First-principles data

Compound & Symmetry & Case & Method & Result \\
\hline
InGaAlSb3 & Cc & - & PBEsol & lowest ω$_{opt}$(Γ) (< 0 if imaginary) 37.39 cm-1 \\
tetragonal Cs$_{2}$TlCl$_{5}$ & I4mm, no. 107 & - & r2SCAN & lowest ω$_{opt}$(Γ) (< 0 if imaginary) 26.02 cm-1; ε$_{∞}$ (isotropic average) 2.683; mean long-wavelength refractive index 1.638 \\
orthorhombic Pb$_{2}$SeTe & Pmm2, no. 25 & - & HISS & lowest ω$_{opt}$(Γ) (< 0 if imaginary) -47.12 cm-1 \\
Sc2CuAgSn2S6 & Cm & -1% uniaxial strain along [100] & r2SCAN & lowest ω$_{opt}$(Γ) (< 0 if imaginary) 24.72 cm-1; ε$_{∞}$ (isotropic average) 9.753; mean long-wavelength refractive index 3.123 \\